DFT results

GGA-PBEsol gives Cs5AuBr4 (cesium gold bromide) (No. 139) an elastic stiffness constant C13 of 3.52 GPa, an elastic stiffness constant C33 of 28.82 GPa, an elastic stiffness constant C44 of 2.88 GPa, a ν_VRH of 0.303, a polycrystalline P-wave velocity of 2.132 km s⁻¹ and a vt (polycrystal) of 1.133 km s⁻¹.

HSE06 hybrid DFT predicts that Rb2SeI4 (No. 139) has an elastic stiffness constant C13 of 3.98 GPa, an elastic stiffness constant C33 of 12.62 GPa, an elastic stiffness constant C44 of 3.53 GPa, a ν_VRH of 0.264, a polycrystalline P-wave velocity of 1.853 km s⁻¹ and a vt (polycrystal) of 1.050 km s⁻¹.

GGA-PBEsol gives RbMg4P3 (rubidium magnesium phosphide) (No. 123) an elastic stiffness constant C13 of 9.10 GPa, an elastic stiffness constant C33 of 44.10 GPa, an elastic stiffness constant C44 of 5.35 GPa and a ν_VRH of 0.272.

DFT-LDA gives Fe2AlSi (iron aluminum silicide) (No. 123) an elastic stiffness constant C13 of 159.6 GPa, an elastic stiffness constant C33 of 388.8 GPa, an elastic stiffness constant C44 of 164.5 GPa, a ν_VRH of 0.251, a polycrystalline P-wave velocity of 8.083 km s⁻¹ and a vt (polycrystal) of 4.658 km s⁻¹.

GGA-PBEsol predicts that ScGa4AlN6 (scandium gallium aluminum nitride) (No. 156) has an elastic stiffness constant C13 of 89.48 GPa, an elastic stiffness constant C33 of 371.4 GPa, an elastic stiffness constant C44 of 34.83 GPa, a ν_VRH of 0.331, a polycrystalline P-wave velocity of 7.249 km s⁻¹ and a vt (polycrystal) of 3.641 km s⁻¹.

GGA-PBEsol predicts that SnGeS4 (No. 82) has an elastic stiffness constant C13 of 18.80 GPa, an elastic stiffness constant C33 of 32.00 GPa, an elastic stiffness constant C44 of 18.27 GPa, a ν_VRH of 0.249, a polycrystalline P-wave velocity of 2.939 km s⁻¹ and a vt (polycrystal) of 1.698 km s⁻¹.

GGA-PBEsol gives Rb2AuCl (rubidium gold chloride) (No. 166) an elastic stiffness constant C13 of 11.32 GPa, an elastic stiffness constant C33 of 20.48 GPa, an elastic stiffness constant C44 of 10.81 GPa, a ν_VRH of 0.296, a polycrystalline P-wave velocity of 2.232 km s⁻¹ and a vt (polycrystal) of 1.202 km s⁻¹.

HSE06 hybrid DFT predicts that LuRhH6 (R-3m) has an elastic stiffness constant C13 of 46.01 GPa, an elastic stiffness constant C33 of 146.4 GPa, an elastic stiffness constant C44 of 32.12 GPa, a ν_VRH of 0.266, a polycrystalline P-wave velocity of 4.458 km s⁻¹ and a vt (polycrystal) of 2.517 km s⁻¹.

GGA-PBEsol predicts that La2VNiO6 (lanthanum vanadium nickel oxide) (No. 148) (remark: not the ground state) has an elastic stiffness constant C13 of 128.8 GPa, an elastic stiffness constant C33 of 267.6 GPa, an elastic stiffness constant C44 of 48.98 GPa, a ν_VRH of 0.360, a polycrystalline P-wave velocity of 6.043 km s⁻¹ and a vt (polycrystal) of 2.822 km s⁻¹.

GAM gives D022 WNi3 an elastic stiffness constant C13 of 172.6 GPa, an elastic stiffness constant C33 of 336.2 GPa, an elastic stiffness constant C44 of 176.4 GPa, a ν_VRH of 0.291, a polycrystalline P-wave velocity of 5.484 km s⁻¹ and a vt (polycrystal) of 2.977 km s⁻¹.

HSE06 hybrid DFT predicts that YGaCO (No. 186) has an elastic stiffness constant C13 of 97.61 GPa, an elastic stiffness constant C33 of 266.5 GPa, an elastic stiffness constant C44 of 96.17 GPa, a ν_VRH of 0.239, a polycrystalline P-wave velocity of 7.187 km s⁻¹ and a vt (polycrystal) of 4.211 km s⁻¹.

GGA-PBEsol gives Ru2PtNi (P4mm) an elastic stiffness constant C13 of 214.5 GPa, an elastic stiffness constant C33 of 409.4 GPa, an elastic stiffness constant C44 of 175.7 GPa, a direction-averaged ωp of 6.864 eV, a ħω_p,ab of 7.357 eV and a bare c-axis plasma frequency ωp,c of 5.754 eV.

GGA-PBEsol predicts that the Mg-Ti-Cu-In compound MgTiCuIn (No. 99) has an elastic stiffness constant C13 of 63.55 GPa, an elastic stiffness constant C33 of 113.5 GPa, an elastic stiffness constant C44 of 54.29 GPa, a direction-averaged ωp of 3.441 eV, a ħω_p,ab of 3.558 eV and a bare c-axis plasma frequency ωp,c of 3.195 eV.

GGA-PBEsol predicts that the V-Pt-Ga compound VPtGa (No. 189) has an elastic stiffness constant C13 of 125.9 GPa, an elastic stiffness constant C33 of 299.5 GPa, an elastic stiffness constant C44 of 69.31 GPa, a highest spin magnetic moment among all atomic sites of 0.417 μ_B, a ν_VRH of 0.347 and a polycrystalline P-wave velocity of 4.874 km s⁻¹.

GGA-PBEsol predicts that Rb5CuSb2 (R-3m) has an elastic stiffness constant C13 of 3.92 GPa, an elastic stiffness constant C33 of 39.96 GPa, an elastic stiffness constant C44 of 2.17 GPa and a ν_VRH of 0.345.

GGA-PBEsol predicts that MgB2GeO6 (No. 148) has an elastic stiffness constant C13 of 72.73 GPa, an elastic stiffness constant C33 of 223.0 GPa, an elastic stiffness constant C44 of 72.15 GPa, a ν_VRH of 0.243, a polycrystalline P-wave velocity of 8.508 km s⁻¹ and a vt (polycrystal) of 4.958 km s⁻¹.

DFT-LDA predicts that the Ba-Cu compound BaCu2 (No. 191) has an elastic stiffness constant C13 of 36.80 GPa, an elastic stiffness constant C33 of 72.22 GPa, an elastic stiffness constant C44 of 26.94 GPa, a ν_VRH of 0.300, a polycrystalline P-wave velocity of 3.630 km s⁻¹ and a vt (polycrystal) of 1.941 km s⁻¹.

BEEF-vdW predicts that MgCd4Se5 (magnesium cadmium selenide) (No. 119) has an elastic stiffness constant C13 of 36.58 GPa, an elastic stiffness constant C33 of 52.57 GPa, an elastic stiffness constant C44 of 20.81 GPa, a ν_VRH of 0.346, a polycrystalline P-wave velocity of 3.568 km s⁻¹ and a vt (polycrystal) of 1.731 km s⁻¹.

GGA-PBEsol predicts that the Ir-Pt compound IrPt (No. 129) has an elastic stiffness constant C13 of 245.6 GPa, an elastic stiffness constant C33 of 471.5 GPa, an elastic stiffness constant C44 of 143.8 GPa, a ν_VRH of 0.311, a polycrystalline P-wave velocity of 4.853 km s⁻¹ and a vt (polycrystal) of 2.540 km s⁻¹.

GGA-PBEsol gives BaPdCuSi (barium palladium copper silicide) (No. 160) an elastic stiffness constant C13 of 30.64 GPa, an elastic stiffness constant C33 of 105.6 GPa, an elastic stiffness constant C44 of 12.22 GPa, a direction-averaged ωp of 5.059 eV, a ħω_p,ab of 6.050 eV and a bare c-axis plasma frequency ωp,c of 1.890 eV.

DFT-LDA predicts that GaAlBP3 (No. 156) has an elastic stiffness constant C13 of 56.88 GPa, an elastic stiffness constant C33 of 253.2 GPa, an elastic stiffness constant C44 of 52.38 GPa, a ν_VRH of 0.256, an estimated Vickers hardness (empirical correlation) of 9.177 GPa and a polycrystalline P-wave velocity of 7.566 km s⁻¹.

GGA-PBEsol predicts that CsKTe (cesium potassium telluride) (No. 129) has an elastic stiffness constant C13 of 10.76 GPa, an elastic stiffness constant C33 of 23.00 GPa, an elastic stiffness constant C44 of 5.42 GPa, a ν_VRH of 0.304, a polycrystalline P-wave velocity of 2.425 km s⁻¹ and a vt (polycrystal) of 1.286 km s⁻¹.

GGA-PBEsol gives the W-Al compound WAl (No. 129) an elastic stiffness constant C13 of 138.5 GPa, an elastic stiffness constant C33 of 305.1 GPa, an elastic stiffness constant C44 of 145.3 GPa, a ν_VRH of 0.254, a polycrystalline P-wave velocity of 5.523 km s⁻¹ and a vt (polycrystal) of 3.172 km s⁻¹.

GGA-PBEsol predicts that RbLiCdSe2 (I-4m2) has an elastic stiffness constant C13 of 12.73 GPa, an elastic stiffness constant C33 of 38.20 GPa, an elastic stiffness constant C44 of 8.63 GPa, a ν_VRH of 0.271, a polycrystalline P-wave velocity of 3.016 km s⁻¹ and a vt (polycrystal) of 1.691 km s⁻¹.